Calculated properties

## Au$_2$PdLa$_6$C (P2$_1$/c)
DFT (r2SCAN) results
Au 5d orbital occupancy per atom: 9.5
DOS-weighted average of E − E$_F$ over occupied Au 5d states: -4.91 eV
C 2p orbital occupancy per atom: 3.1
DOS-weighted average of E − E$_F$ over occupied C 2p states: -1.86 eV

## Ba(PF6)F (P-1)
DFT (r2SCAN) results
Ba 5p orbital occupancy per atom: 5.9
barium 5p band centre (filled states only, valence band top at zero): -8.97 eV
P 3p orbital occupancy per atom: 0.8
phosphorus 3p band centre (filled states only, valence band top at zero): -6.74 eV
F 2p orbital occupancy per atom: 5.6
fluorine 2p band centre (filled states only, valence band top at zero): -3.23 eV

## C$_{16}$H$_{18}$OS (P$\bar{1}$)
r²SCAN+rVV10 results
C 2p orbital occupancy per atom: 2.9
carbon 2p band centre (filled states only, valence band top at zero): -4.41 eV
H 1s orbital occupancy per atom: 0.7
hydrogen 1s band centre (filled states only, valence band top at zero): -5.30 eV
O 2p orbital occupancy per atom: 4.6
oxygen 2p band centre (filled states only, valence band top at zero): -3.76 eV

## CaBaNa$_2$Br$_6$ (R3)
r²SCAN+rVV10 results
Ba 5p orbital occupancy per atom: 6.0
barium 5p band centre (filled states only, valence band top at zero): -11.00 eV
Br 4p orbital occupancy per atom: 5.8
bromine 4p band centre (filled states only, valence band top at zero): -0.89 eV

## bismuth telluride (Bi$_2$Te$_3$) (C2/m)
r²SCAN+rVV10 results
Bi 6s orbital occupancy per atom: 1.9
bismuth 6s band centre (filled states only, valence band top at zero): -11.01 eV
Bi 6p orbital occupancy per atom: 2.7
Te 5s orbital occupancy per atom: 1.9
tellurium 5s band centre (filled states only, valence band top at zero): -10.82 eV
Te 5p orbital occupancy per atom: 4.3

## NdRh2Si2 (I4/mmm)
DFT (r2SCAN) results
Nd 5d orbital occupancy per atom: 2.2
DOS-weighted average of E − E$_F$ over occupied Nd 5d states: -2.85 eV
Rh 4d orbital occupancy per atom: 8.3
DOS-weighted average of E − E$_F$ over occupied Rh 4d states: -3.39 eV
Si 3p orbital occupancy per atom: 2.7
DOS-weighted average of E − E$_F$ over occupied Si 3p states: -3.81 eV

## Sr5YSe6 (C2/m)
r²SCAN+rVV10 results
Y 4d orbital occupancy per atom: 1.9
Se 4p orbital occupancy per atom: 5.3
DOS-weighted average of E − E$_F$ over occupied Se 4p states: -4.29 eV

## WAcN$_3$ (R3c)
DFT (r2SCAN) results
Ac 6d orbital occupancy per atom: 1.1
actinium 6d band centre (filled states only, valence band top at zero): -3.28 eV
Ac 5f orbital occupancy per atom: 0.4
actinium 5f band centre (filled states only, valence band top at zero): -2.59 eV
W 5d orbital occupancy per atom: 3.4
tungsten 5d band centre (filled states only, valence band top at zero): -4.33 eV

## (NH4)4Rh(NO3)Cl6 (R32)
r²SCAN+rVV10 results
Rh 4d orbital occupancy per atom: 7.6
rhodium 4d band centre (filled states only, valence band top at zero): -1.89 eV
O 2p orbital occupancy per atom: 4.5
oxygen 2p band centre (filled states only, valence band top at zero): -4.16 eV
N 2p orbital occupancy per atom: 3.7
nitrogen 2p band centre (filled states only, valence band top at zero): -8.33 eV

## HfNiTl$_2$O$_6$ (R3)
r²SCAN+U results
Hf 5d orbital occupancy per atom: 1.7
hafnium 5d band centre (filled states only, valence band top at zero): -3.50 eV
O 2p orbital occupancy per atom: 5.0
oxygen 2p band centre (filled states only, valence band top at zero): -2.38 eV

## Bi$_2$Sn$_3$PtCa$_3$ (P$\bar{6}$2m)
r²SCAN+rVV10 results
Bi 6s orbital occupancy per atom: 1.8
DOS-weighted average of E − E$_F$ over occupied Bi 6s states: -11.18 eV
Bi 6p orbital occupancy per atom: 4.1
DOS-weighted average of E − E$_F$ over occupied Bi 6p states: -2.68 eV

## Cs2AgI3 (Pnma)
r²SCAN+rVV10 results
Cs 5p orbital occupancy per atom: 6.0
cesium 5p band centre (filled states only, valence band top at zero): -7.43 eV
Ag 4d orbital occupancy per atom: 10
silver 4d band centre (filled states only, valence band top at zero): -2.52 eV
I 5p orbital occupancy per atom: 5.6
iodine 5p band centre (filled states only, valence band top at zero): -1.24 eV

## C11H15ClN2O3S (P-1)
r²SCAN+rVV10 results
C 2p orbital occupancy per atom: 2.8
carbon 2p band centre (filled states only, valence band top at zero): -4.62 eV
H 1s orbital occupancy per atom: 0.7
hydrogen 1s band centre (filled states only, valence band top at zero): -5.47 eV
O 2p orbital occupancy per atom: 4.8
oxygen 2p band centre (filled states only, valence band top at zero): -3.39 eV

## Rh$_5$FeSc$_2$ (Pbam)
DFT (r2SCAN) results
Sc 3d orbital occupancy per atom: 1.8
DOS-weighted average of E − E$_F$ over occupied Sc 3d states: -2.55 eV
Fe 3d orbital occupancy per atom: 6.4
DOS-weighted average of E − E$_F$ over occupied Fe 3d states: -3.66 eV
Rh 4d orbital occupancy per atom: 8.4
DOS-weighted average of E − E$_F$ over occupied Rh 4d states: -2.48 eV

## WHfScO$_6$ (P4$_2$nm)
r²SCAN+U results
Sc 3d orbital occupancy per atom: 1.1
scandium 3d band centre (filled states only, valence band top at zero): -4.36 eV
Hf 5d orbital occupancy per atom: 1.6
hafnium 5d band centre (filled states only, valence band top at zero): -4.87 eV
W 5d orbital occupancy per atom: 3.2
tungsten 5d band centre (filled states only, valence band top at zero): -4.76 eV

## InFeZr$_2$ (P4/mmm)
DFT (r2SCAN) results
Zr 4d orbital occupancy per atom: 3.1
DOS-weighted average of E − E$_F$ over occupied Zr 4d states: -2.05 eV
Fe 3d orbital occupancy per atom: 6.8
DOS-weighted average of E − E$_F$ over occupied Fe 3d states: -2.02 eV
In 5s orbital occupancy per atom: 1.1
DOS-weighted average of E − E$_F$ over occupied In 5s states: -6.24 eV